{"formula": "copper", "sg": "Fm3̄m, No. 225", "case": "solute element Ga at the (111)-oriented free surface, unreconstructed vicinal (557), A-type steps, 12.4 Å terraces, Ga substituting for a mid-terrace surface Cu atom, one per 7.6 Å of step length", "xc": "PBEsol", "remark": "converged only to about 0.04 eV", "WF shift vs. the pristine surface [eV]": 0.00}